{"formula": "lead tin magnesium selenide (PbSnMg2Se4)", "sg": "R3m", "xc": "PET-OMat-S (machine-learned potential)", "lowest optical phonon at the zone centre (negative if imaginary) [cm⁻¹]": 45.83}
{"formula": "B5PAs3Sb", "sg": "R3m", "case": "+0.5% biaxial strain in the (0001) plane", "xc": "r²SCAN", "volume [Å³/atom]": 14.3}
{"formula": "intermetallic TiMo", "sg": "C2/m", "xc": "GGA-PBEsol", "elastic Debye temperature [K]": 327.9}
{"formula": "AuCu2Sn4", "sg": "C2/m", "xc": "vdW-DF-cx", "remark": "doubtful: it includes the strain energy of another functional's geometry", "formation energy [eV/atom]": -0.03}
{"formula": "zincblende cobalt mononitride", "case": "(110)-plane biaxial strain: +2%", "xc": "PBEsol+DMFT", "largest lasting moment of a d shell in the paramagnet [μB]": 0.319, "largest instantaneous moment of a d shell [μB]": 1.655, "mass enhancement of the quasiparticles": 1.479}
{"formula": "C11H15CuCl2N2O2", "sg": "P1", "case": "at 4 GPa", "xc": "r²SCAN+D3(BJ)", "lattice constant a [Å]": 5.522, "lattice constant b [Å]": 5.892, "lattice constant c [Å]": 9.199, "density [g/cm³]": 2.088, "mean distance to the nearest neighbour [Å]": 1.199, "longest distance from H to its first shell of neighbours [Å]": 1.096}
{"formula": "Hf3ZrCN2", "sg": "R3m", "case": "+4.5% strain applied along the [11-20] axis", "xc": "GGA-PBEsol", "lattice constant a [Å]": 3.216, "lattice constant c [Å]": 31.33, "density [g/cm³]": 11.54, "mean distance to the nearest neighbour [Å]": 2.210, "shortest distance from C to its first shell of neighbours [Å]": 2.203, "longest distance from C to its first shell of neighbours [Å]": 2.328}
{"formula": "iron disilicide (FeSi2)", "sg": "C2/m", "xc": "r²SCAN", "shortest distance from Fe to another atom [Å]": 2.282}
{"formula": "Ag4Si3", "sg": "I4mm", "xc": "GGA-PBEsol", "formation energy [eV/atom]": 0.23}
{"formula": "Ag7In", "sg": "Fmmm", "xc": "HSE", "calculated band gap [eV]": 0.00}
{"formula": "La4SSe5", "sg": "Immm", "xc": "r²SCAN", "calculated smallest direct gap [eV]": 1.126}
{"formula": "intermetallic Ca4RhIn3", "sg": "Pmm2", "xc": "GGA-PBEsol", "remark": "doubtful: it relaxed to a cell whose proportions differ from the given one's by over 8%", "volume [Å³/atom]": 27.3}